First-principles data

r2SCAN+rVV10 with HSE06 band edges predicts that Fm-3m TaC(100) on I-42d ZnSnSb2(100) (remark: this method failed a lab check: a barrier's change between two metals on one substrate) has a ΦBn of 0.293 eV and a ΦBp of 0.0696 eV. DFT (r2SCAN) predicts that Y₄HfN₅ (C2/m) (partner: Cu(001)) has a work of adhesion Wad on Cu(001) (r2SCAN) of 1.37 J/m2, a wetting ratio Wad/2γ with Cu(001) (r²SCAN) of 0.39 and an interface energy γ_int with the (001) face of copper from r²SCAN of 1.59 J/m2.